Relaxed structures from a DFT study of these cases:
- an O vacancy with added H near the interface of amorphous ZrO2 on amorphous Al2O3
- an O vacancy near the interface of amorphous ZrO2 on amorphous Al2O3

They can include metastable forms and reference structures, such as a clean host or a free molecule. Learned potentials proposed many of the starting structures, and made any amorphous part.

A periodic cell (Al52HO157Zr40, charge -1), relaxed in r2SCAN:
250
Lattice="11 0 0 0 11 0 0 0 23.5601" pbc="T T T"
O 0.702 4.503 0.123
Al 3.279 7.126 0.058
Zr 0.018 6.551 0.152
Zr 4.62 2.255 0.42
Zr 1.105 9.457 0.371
O 9.601 3.09 0.501
O 3.723 5.399 0.525
O 7.083 7.235 0.513
O 2.301 0.145 0.554
Zr 8.119 1.785 0.812
O 10.092 8.277 1.043
Zr 4.475 9.978 1.018
Zr 8.033 8.903 1.062
O 1.671 7.537 1.238
O 4.377 7.763 1.387
O 8.596 10.928 1.39
O 0.841 1.937 1.649
O 7.429 4.964 1.601
O 6.305 9.811 1.739
Zr 5.344 5.787 1.871
O 4.338 1.066 1.979
O 4.991 3.664 1.995
O 10.226 5.859 2.1
Zr 10.991 3.806 2.157
O 0.766 9.78 2.38
O 6.945 1.61 2.559
O 3.327 9.864 2.673
Zr 2.07 0.589 2.754
O 1.605 4.311 3.067
Zr 10.631 8.023 3.059
O 8.49 8.933 3.11
Zr 2.957 7.919 3.214
O 3.923 6.13 3.349
Zr 8.258 5.324 3.429
O 6.63 6.695 3.365
Zr 7.398 10.78 3.441
Zr 5.17 2.382 3.59
O 9.48 3.584 3.567
O 1.248 7.029 3.889
O 3.271 1.605 4.09
O 9.062 0.704 4.182
O 6.923 3.901 4.223
O 0.964 0.724 4.45
O 9.38 6.939 4.385
O 6.049 9.557 4.435
Zr 2.645 5.005 4.61
O 4.385 3.906 4.697
Zr 7.451 7.946 4.88
Zr 8.351 2.474 5.021
O 10.903 8.941 4.954
O 6.489 1.406 5.101
O 3.414 8.42 5.09
Zr 10.386 10.81 5.532
O 1.8 3.405 5.642
O 7.524 5.953 5.676
O 8.464 9.638 5.664
Zr 2.315 1.406 5.963
Zr 5.793 4.775 5.994
Zr 10.895 7.149 6.083
Zr 4.75 9.46 6.118
O 4.135 0.434 6.243
O 1.604 5.933 6.177
O 10.021 1.919 6.267
O 10.203 5.167 6.285
O 4.156 5.954 6.408
O 6.471 8.299 6.644
O 7.73 3.427 6.716
O 1.271 10.858 6.762
O 4.883 3.29 7.207
Zr 0.752 4.133 7.238
Zr 5.743 1.432 7.44
Zr 8.501 5.217 7.525
O 1.078 8.085 7.469
O 7.769 0.795 7.64
O 9.355 7.318 7.636
Zr 7.781 9.678 7.612
O 9.903 10.437 7.586
Zr 2.886 6.91 7.708
O 1.581 2.319 7.908
O 3.707 8.78 7.895
O 5.8 10.37 7.876
O 6.44 5.316 7.956
Zr 9.53 1.614 8.26
O 10.029 3.721 8.41
Zr 0.732 9.883 8.461
O 1.529 5.472 8.561
O 3.993 1.018 8.823
Zr 5.156 4.242 9.084
O 6.197 2.394 9.224
O 4.101 6.052 9.406
O 10.959 0.729 9.524
O 8.616 5.557 9.546
O 8.345 9.281 9.53
Zr 4.302 10.06 9.496
Zr 2.301 1.803 9.774
O 3.265 3.657 9.762
O 2.188 10.468 9.783
Zr 9.465 7.441 9.883
O 5.721 8.463 9.923
O 8.921 2.206 10.123
O 0.056 8.723 10.054
O 2.339 7.449 10.273
Zr 2.208 5.36 10.492
O 0.879 3.734 10.631
Zr 9.638 4.069 10.631
O 5.823 10.912 10.687
O 5.707 4.04 11.088
O 10.661 6.086 11.09
Zr 4.551 7.391 11.124
Zr 5.756 1.875 11.15
Zr 7.197 9.514 11.27
O 3.802 1.631 11.433
O 3.659 9.232 11.433
Zr 10.156 0.838 11.465
O 8.332 7.7 11.489
Zr 1.581 8.97 11.562
O 1.352 1.433 11.717
O 8.18 0.378 11.911
O 8.3 4.458 12.149
Al 6.575 5.046 12.236
O 3.305 5.941 12.195
O 10.232 2.717 12.26
Al 0.94 3.159 12.34
H 5.815 8.359 12.274
O 10.961 10.115 12.299
Al 2.801 1.218 12.871
Al 10.832 6.273 12.86
O 6.504 2.09 13.006
O 1.179 7.462 13.011
Al 7.648 7.332 13.141
O 0.75 4.778 13.19
O 7.587 9.159 13.32
O 2.131 10.484 13.406
Al 8.122 1.313 13.541
O 2.26 2.876 13.538
O 9.199 6.315 13.705
O 4.287 0.633 13.81
Al 2.785 6.597 13.793
O 9.832 0.741 13.857
O 6.645 4.64 14.016
Al 8.428 4.546 14.094
O 3.565 8.198 14.137
Al 0.336 10.678 14.057
Al 5.651 1.508 14.446
Al 3.615 10.018 14.406
O 8.673 2.822 14.458
O 4.425 5.888 14.652
O 7.066 0.458 14.787
Al 1.558 4.074 14.818
O 6.804 7.356 14.915
Al 6.974 9.669 14.885
O 0.866 1.191 15.087
Al 10.243 2.124 15.081
O 1.986 5.82 15.236
Al 4.941 7.561 15.167
Al 5.438 4.622 15.278
O 5.246 9.491 15.376
O 10.822 9.645 15.4
O 10.86 3.832 15.473
O 5.24 2.824 15.57
O 3.101 10.788 15.941
O 8.441 5.214 15.961
O 8.245 9.162 15.997
Al 8.227 7.302 16.108
Al 2.21 1.326 16.209
O 2.412 3.183 16.158
O 10.002 7.073 16.399
O 9.663 1.237 16.51
Al 10.255 5.181 16.588
Al 9.352 10.437 16.582
Al 0.066 8.457 16.68
O 4.333 7.384 16.836
Al 2.273 6.244 16.973
O 5.855 4.889 17.054
Al 4.367 10.308 17.168
Al 5.519 2.424 17.333
O 1.636 7.912 17.329
O 5.307 0.747 17.445
Al 7.645 4.683 17.502
O 0.733 5.485 17.52
O 7.261 2.865 17.551
O 7.36 7.115 17.681
Al 8.541 1.688 17.757
O 10.392 9.703 17.829
O 8.062 0.013 17.852
O 2.479 1.534 17.924
Al 2.529 3.379 17.949
Al 5.624 7.622 17.987
O 9.588 4.376 18.104
O 3.195 5.174 18.064
O 5.571 9.351 18.17
O 2.992 10.065 18.381
O 4.4 3.16 18.586
Al 4.901 4.981 18.625
Al 2.143 8.651 18.861
Al 6.912 10.239 18.888
O 1.156 3.533 19.125
Al 0.147 5.04 19.197
O 9.152 2.07 19.338
O 7.612 5.111 19.256
Al 2.679 0.499 19.434
O 5.307 6.586 19.351
Al 10.698 10.368 19.438
Al 8.008 6.948 19.456
O 0.855 0.626 19.741
O 9.738 6.857 19.651
O 7.664 8.837 19.689
Al 8.809 3.844 19.776
O 0.701 8.981 19.849
O 1.129 6.235 20.138
O 3.059 7.91 20.144
O 6.691 0.419 20.269
Al 0.982 2.299 20.382
O 5.333 4.434 20.443
O 2.736 1.992 20.464
Al 3.965 3.207 20.561
Al 0.014 7.543 20.591
O 9.444 10.78 20.577
Al 8.254 1.277 20.709
O 10.25 4.253 20.735
O 3.741 10.628 20.744
O 7.823 3.042 21.05
Al 2.692 6.301 20.983
Al 5.707 6.078 21.172
O 7.256 6.952 21.169
O 2.967 4.517 21.324
Al 5.262 0.287 21.434
Al 7.235 8.688 21.397
Al 3.953 8.873 21.371
O 5.054 2.219 21.575
O 5.65 9.359 21.694
Al 6.361 3.46 21.837
O 4.312 6.946 21.927
O 0.417 2.401 22.083
O 0.044 8.059 22.294
Al 9.493 10.622 22.332
O 8.429 1.005 22.48
Al 10.319 3.849 22.541
O 6.36 5.068 22.593
O 1.933 6.343 22.63
O 8.38 9.279 22.592
O 9.384 5.494 22.939
O 3.093 8.921 23.019
Al 2.466 4.54 23.094
O 0.033 10.952 23.072
O 5.086 0.357 23.211
O 2.736 2.768 23.419
Al 1.244 1.526 23.479
O 6.563 2.703 23.494
Al 7.724 5.688 23.534

A periodic cell (Al52HO157Zr40, charge +3), relaxed in r2SCAN:
250
Lattice="11 0 0 0 11 0 0 0 23.5601" pbc="T T T"
O 0.691 4.497 0.122
Zr 10.995 6.534 0.151
Zr 1.082 9.441 0.332
Zr 4.589 2.216 0.392
O 2.288 0.116 0.52
O 9.585 3.072 0.516
O 3.777 5.351 0.505
O 6.989 7.199 0.506
Zr 8.097 1.77 0.801
O 9.969 8.217 1.006
Zr 7.966 8.865 1.039
Zr 4.432 9.963 1.035
O 1.429 7.567 1.435
O 4.318 7.7 1.425
O 8.516 10.899 1.42
O 0.843 1.919 1.62
O 7.409 4.937 1.557
O 6.244 9.764 1.779
Zr 5.356 5.735 1.87
O 4.289 1.022 1.966
O 4.955 3.625 2.034
Zr 0.022 3.773 2.137
O 10.175 5.789 2.097
O 0.637 9.878 2.321
O 6.929 1.582 2.596
Zr 2.03 0.547 2.709
O 3.23 9.779 2.678
Zr 10.645 8.057 2.968
O 1.643 4.281 3.07
O 8.48 8.911 3.098
Zr 2.937 7.829 3.218
Zr 8.316 5.303 3.327
O 3.946 6.052 3.389
O 6.664 6.661 3.364
Zr 7.42 10.733 3.415
Zr 5.174 2.326 3.553
O 9.506 3.573 3.572
O 1.195 7.024 3.996
O 3.334 1.439 4.127
O 9.05 0.745 4.157
O 6.932 3.881 4.219
O 0.926 0.796 4.396
O 9.395 6.925 4.357
O 6.032 9.507 4.442
Zr 2.71 4.897 4.619
O 4.395 3.737 4.844
Zr 7.487 7.882 4.826
O 10.881 8.966 4.9
Zr 8.373 2.506 4.979
O 3.405 8.296 5.146
O 6.472 1.376 5.175
Zr 10.388 10.824 5.442
O 1.745 3.337 5.629
O 8.419 9.705 5.615
O 7.538 5.91 5.703
Zr 2.319 1.383 5.893
Zr 0.005 7.117 5.92
Zr 5.834 4.693 6.047
Zr 4.802 9.329 6.074
O 1.646 5.841 6.176
O 10.03 1.934 6.294
O 10.237 5.175 6.298
O 4.11 0.343 6.431
O 4.185 5.845 6.429
O 6.534 8.206 6.626
O 1.291 10.819 6.638
O 7.751 3.413 6.726
Zr 5.8 1.313 7.217
Zr 0.753 4.089 7.223
O 5.085 3.199 7.442
Zr 8.495 5.257 7.468
O 1.057 8.053 7.468
Zr 7.86 9.598 7.548
O 9.932 10.463 7.515
O 9.373 7.348 7.58
Zr 2.865 6.829 7.66
O 7.724 0.773 7.845
O 5.867 10.242 7.802
O 1.76 2.301 7.949
O 6.468 5.29 8.026
O 3.821 8.645 7.982
Zr 9.53 1.565 8.248
O 9.997 3.746 8.432
Zr 0.795 9.982 8.362
O 1.584 5.357 8.584
O 4.679 1.188 9.127
Zr 5.18 4.272 9.23
O 4.065 6.041 9.279
Zr 4.326 10.131 9.327
O 2.372 10.763 9.437
O 10.928 0.664 9.53
O 8.563 5.714 9.544
O 8.561 9.204 9.46
Zr 9.822 7.5 9.651
Zr 2.338 1.902 9.857
O 3.368 3.684 10.118
O 0.259 8.833 10.052
O 8.96 2.16 10.152
O 2.28 7.348 10.311
O 6.291 3.081 10.432
O 0.894 3.516 10.495
Zr 9.714 4.02 10.526
O 6.022 10.379 10.532
Zr 2.035 5.321 10.614
O 6.378 7.748 10.676
O 10.855 5.968 10.904
Zr 4.421 7.164 10.927
Al 7.487 6.244 10.962
O 5.867 5.389 11.145
O 3.754 9.133 11.149
Zr 5.781 1.288 11.15
Zr 7.61 9.343 11.277
O 8.727 7.534 11.414
Zr 10.141 0.894 11.494
O 3.813 1.307 11.472
Zr 1.621 8.941 11.635
O 1.328 1.387 11.739
O 8.201 4.68 11.794
O 8.045 0.339 11.924
O 10.239 2.843 12.245
Al 6.582 3.999 12.151
O 3.417 5.995 12.191
Al 0.988 3.115 12.314
O 10.895 10.106 12.275
O 6.5 2.285 12.81
O 1.132 4.833 12.823
Al 10.945 6.18 12.751
Al 2.788 1.154 12.934
O 1.203 7.462 12.944
O 6.951 9.002 13.241
O 2.098 10.414 13.346
O 2.264 2.81 13.549
H 6.951 8.052 13.479
Al 7.976 1.384 13.559
O 9.752 0.804 13.758
O 6.681 4.758 13.821
O 9.618 5.872 13.758
Al 2.833 6.547 13.808
O 4.225 0.599 13.917
Al 0.255 10.682 14.038
O 3.527 8.193 14.144
Al 8.44 4.671 14.192
O 8.601 2.894 14.393
Al 3.492 9.98 14.47
O 6.954 0.394 14.665
O 4.412 5.923 14.684
Al 1.631 4.008 14.851
O 0.795 1.188 15.024
Al 5.423 1.249 15.012
Al 10.189 2.174 15.011
Al 6.801 9.577 14.96
Al 5.538 4.707 15.18
O 1.971 5.776 15.208
O 6.6 7.529 15.194
Al 4.82 7.581 15.301
O 5.294 2.965 15.437
O 10.884 3.847 15.359
O 10.762 9.665 15.375
O 5.071 9.577 15.488
O 8.225 9.227 15.911
O 8.332 5.274 15.955
O 2.87 10.696 15.968
Al 2.077 1.27 16.248
O 2.402 3.104 16.176
Al 8.134 7.376 16.156
O 9.583 1.28 16.431
O 9.913 7.118 16.398
Al 10.218 5.235 16.505
Al 9.31 10.479 16.543
Al 0.005 8.482 16.675
O 5.137 0.922 16.813
Al 2.219 6.25 16.978
O 4.224 7.438 16.956
O 5.824 4.858 17.051
Al 4.282 10.331 17.122
Al 5.47 2.634 17.231
O 1.579 7.93 17.311
O 7.221 2.867 17.54
Al 7.636 4.685 17.526
O 0.669 5.511 17.483
Al 8.514 1.716 17.739
O 7.993 0.046 17.809
O 7.326 7.17 17.75
O 10.338 9.755 17.804
O 2.416 1.491 17.948
Al 2.498 3.342 17.966
O 9.52 4.375 18.024
O 3.14 5.157 18.049
Al 5.593 7.714 18.04
O 5.582 9.493 18.151
O 3.013 10.076 18.423
O 4.356 3.135 18.554
Al 4.842 5.013 18.611
Al 2.127 8.655 18.843
Al 6.987 10.213 18.942
O 1.096 3.545 19.085
Al 0.099 5.072 19.173
O 9.128 2.066 19.323
O 7.594 5.107 19.277
O 5.276 6.609 19.358
Al 10.66 10.375 19.429
Al 2.609 0.499 19.485
Al 8.012 6.927 19.474
O 9.748 6.808 19.637
O 7.681 8.813 19.723
O 0.799 0.634 19.776
Al 8.786 3.832 19.773
O 0.663 8.98 19.812
O 6.659 0.435 20.249
O 1.109 6.221 20.16
O 3.014 7.92 20.164
Al 0.911 2.336 20.367
O 5.289 4.421 20.399
O 2.677 2.026 20.457
Al 3.922 3.216 20.574
Al 0.004 7.544 20.583
O 9.388 10.769 20.56
Al 8.233 1.28 20.707
O 10.234 4.226 20.716
O 3.679 10.651 20.794
Al 2.66 6.305 20.999
O 7.806 3.03 21.055
Al 5.705 6.05 21.131
O 7.255 6.927 21.19
O 2.938 4.532 21.344
Al 5.239 0.278 21.433
Al 7.201 8.66 21.414
Al 3.914 8.897 21.363
O 5.012 2.213 21.588
O 5.62 9.357 21.651
Al 6.336 3.434 21.832
O 4.328 6.936 21.905
O 0.378 2.396 22.084
O 0.058 8.058 22.294
Al 9.464 10.603 22.314
O 8.404 0.99 22.485
Al 10.289 3.835 22.536
O 6.33 5.04 22.558
O 8.339 9.271 22.599
O 1.963 6.374 22.708
O 9.365 5.482 22.928
Al 2.457 4.527 23.107
O 3.101 8.874 23.054
O 0.006 10.93 23.055
O 5.08 0.324 23.218
Al 1.224 1.506 23.442
O 2.717 2.752 23.41
O 6.532 2.688 23.507
Al 7.69 5.686 23.474
Al 3.439 7.072 23.526

A periodic cell (Al52HO157Zr40, charge +3), relaxed in r2SCAN:
250
Lattice="11 0 0 0 11 0 0 0 23.5601" pbc="T T T"
O 0.698 4.494 0.127
Zr 0.005 6.531 0.157
Zr 1.093 9.438 0.331
Zr 4.601 2.214 0.398
O 2.299 0.114 0.522
O 9.591 3.069 0.517
O 3.796 5.351 0.514
O 6.984 7.194 0.512
Zr 8.103 1.767 0.797
O 9.968 8.209 1.014
Zr 7.97 8.856 1.045
Zr 4.439 9.962 1.038
O 1.427 7.573 1.448
O 4.324 7.702 1.434
O 8.513 10.896 1.426
O 0.847 1.915 1.621
O 7.421 4.945 1.561
O 6.247 9.757 1.791
Zr 5.376 5.745 1.879
O 4.3 1.023 1.973
O 4.968 3.631 2.041
Zr 0.023 3.768 2.137
O 10.185 5.784 2.105
O 0.643 9.884 2.319
O 6.938 1.591 2.603
Zr 2.037 0.551 2.71
O 3.239 9.784 2.688
Zr 10.663 8.065 2.972
O 1.655 4.278 3.063
O 8.492 8.916 3.107
Zr 2.954 7.836 3.231
Zr 8.333 5.32 3.328
O 3.964 6.061 3.403
O 6.689 6.676 3.38
Zr 7.431 10.736 3.404
Zr 5.179 2.339 3.56
O 9.512 3.575 3.573
O 1.217 7.022 4.001
O 3.332 1.465 4.124
O 9.048 0.748 4.168
O 6.948 3.906 4.227
O 0.93 0.803 4.395
O 9.416 6.939 4.37
O 6.059 9.517 4.469
Zr 2.711 4.902 4.607
O 4.41 3.757 4.857
Zr 7.512 7.901 4.86
O 10.914 8.975 4.902
Zr 8.38 2.517 4.982
O 6.466 1.409 5.192
O 3.429 8.307 5.161
Zr 10.397 10.829 5.447
O 1.75 3.353 5.631
O 8.459 9.695 5.633
O 7.553 5.939 5.729
Zr 2.316 1.399 5.891
Zr 0.028 7.128 5.929
Zr 5.858 4.714 6.051
Zr 4.815 9.356 6.088
O 1.673 5.854 6.181
O 10.028 1.948 6.289
O 10.261 5.173 6.29
O 4.11 0.371 6.427
O 4.218 5.868 6.465
O 1.289 10.841 6.648
O 7.747 3.445 6.729
O 6.558 8.24 6.683
Zr 5.79 1.351 7.223
Zr 0.781 4.114 7.237
O 5.089 3.246 7.467
Zr 8.529 5.261 7.472
O 1.101 8.085 7.454
O 9.941 10.496 7.529
O 9.436 7.319 7.599
Zr 7.872 9.679 7.574
Zr 2.888 6.854 7.657
O 7.728 0.828 7.838
O 5.864 10.296 7.807
O 1.768 2.321 7.952
O 3.85 8.666 7.992
O 6.489 5.34 8.053
Zr 9.553 1.589 8.25
O 10.02 3.755 8.43
Zr 0.805 9.995 8.375
O 1.599 5.4 8.595
O 4.648 1.231 9.132
Zr 5.159 4.335 9.223
H 6.344 7.648 9.209
O 4.071 6.103 9.327
Zr 4.336 10.159 9.339
O 8.535 9.203 9.444
O 2.379 10.777 9.442
O 10.948 0.69 9.539
O 8.582 5.705 9.552
Zr 9.776 7.546 9.661
Zr 2.344 1.915 9.863
O 8.953 2.175 10.145
O 3.356 3.716 10.114
O 0.264 8.833 10.053
O 6.317 7.75 10.174
O 2.299 7.371 10.396
O 6.217 3.181 10.485
O 0.89 3.52 10.493
Zr 9.732 4.019 10.53
O 6.038 10.454 10.5
Zr 2.02 5.327 10.637
O 10.825 6.008 10.914
Al 7.549 6.17 10.986
Zr 4.363 7.207 11.013
Zr 5.758 1.336 11.159
O 3.773 9.171 11.169
O 5.9 5.532 11.263
O 8.589 7.551 11.416
Zr 7.542 9.405 11.409
Zr 10.148 0.901 11.499
O 3.807 1.343 11.495
Zr 1.598 8.959 11.681
O 1.338 1.397 11.755
O 8.205 4.639 11.795
O 8.107 0.348 11.93
O 10.242 2.845 12.245
Al 6.568 4.025 12.193
O 3.404 5.947 12.209
Al 0.987 3.123 12.326
O 10.893 10.103 12.285
O 6.532 2.285 12.798
O 1.133 4.85 12.774
Al 10.938 6.181 12.759
Al 2.786 1.168 12.963
O 1.181 7.468 12.97
O 6.619 9.104 13.043
O 2.099 10.412 13.351
Al 7.983 1.37 13.583
O 2.251 2.828 13.571
O 9.777 0.807 13.767
O 9.616 5.843 13.756
Al 2.816 6.507 13.822
O 4.209 0.606 13.943
O 6.688 4.727 13.862
O 3.515 8.159 14.112
Al 0.261 10.683 14.056
Al 8.444 4.651 14.225
O 8.613 2.877 14.415
Al 3.504 9.958 14.466
O 6.962 0.356 14.649
O 4.398 5.879 14.683
Al 6.767 9.44 14.788
Al 1.641 3.975 14.908
O 0.813 1.18 15.044
Al 5.44 1.187 15.042
Al 10.198 2.159 15.033
Al 5.527 4.67 15.2
O 1.96 5.747 15.222
O 6.585 7.518 15.194
Al 4.82 7.55 15.268
O 10.893 3.831 15.381
O 10.776 9.649 15.372
O 5.308 2.92 15.456
O 5.057 9.55 15.468
O 8.219 9.209 15.79
O 8.345 5.254 15.969
O 2.866 10.657 15.974
Al 8.127 7.377 16.123
O 2.429 3.074 16.202
Al 2.095 1.237 16.268
O 9.577 1.248 16.432
O 9.91 7.109 16.395
Al 10.223 5.235 16.523
Al 9.268 10.445 16.508
Al 0.002 8.471 16.675
O 5.137 0.881 16.84
O 4.202 7.398 16.93
Al 2.24 6.246 16.991
O 5.825 4.847 17.056
Al 4.286 10.282 17.115
Al 5.472 2.592 17.247
O 1.577 7.92 17.317
Al 7.635 4.673 17.529
O 0.678 5.506 17.497
O 7.221 2.849 17.553
Al 8.503 1.68 17.735
O 7.34 7.162 17.738
O 7.966 0.012 17.785
O 10.301 9.736 17.791
O 2.418 1.469 17.967
Al 2.506 3.32 17.988
O 9.529 4.367 18.04
Al 5.594 7.672 18
O 3.143 5.136 18.066
O 5.571 9.445 18.149
O 3.017 10.057 18.431
O 4.362 3.112 18.567
Al 4.848 4.988 18.617
Al 2.123 8.642 18.848
Al 6.97 10.185 18.929
O 1.097 3.529 19.097
Al 0.099 5.059 19.181
O 9.127 2.039 19.315
O 7.592 5.096 19.279
O 5.28 6.594 19.346
Al 10.648 10.362 19.412
Al 2.612 0.477 19.495
Al 8.015 6.92 19.466
O 9.748 6.794 19.645
O 7.689 8.805 19.722
O 0.797 0.612 19.78
Al 8.786 3.811 19.766
O 0.651 8.967 19.802
O 6.655 0.415 20.241
O 1.103 6.203 20.182
O 3.005 7.908 20.173
Al 0.91 2.314 20.371
O 5.287 4.41 20.406
O 2.676 2.009 20.469
Al 3.92 3.202 20.587
Al 0.002 7.535 20.587
O 9.388 10.755 20.561
Al 8.229 1.26 20.7
O 10.227 4.207 20.721
O 3.684 10.637 20.803
O 7.799 3.008 21.042
Al 2.659 6.294 21.007
Al 5.713 6.043 21.122
O 7.26 6.922 21.189
Al 5.244 0.265 21.437
O 2.942 4.522 21.357
Al 7.209 8.655 21.412
Al 3.922 8.883 21.363
O 5.015 2.202 21.597
O 5.628 9.349 21.658
Al 6.339 3.427 21.826
O 4.338 6.929 21.902
O 0.386 2.388 22.091
O 0.069 8.055 22.3
Al 9.471 10.593 22.312
O 8.407 0.979 22.485
Al 10.297 3.83 22.537
O 6.342 5.033 22.552
O 8.344 9.262 22.606
O 1.977 6.371 22.724
O 9.375 5.483 22.934
Al 2.469 4.526 23.121
O 3.112 8.868 23.059
O 0.01 10.923 23.061
O 5.096 0.32 23.225
Al 1.234 1.503 23.445
O 2.727 2.75 23.424
O 6.541 2.691 23.509
Al 7.695 5.686 23.47
Al 3.46 7.069 23.527
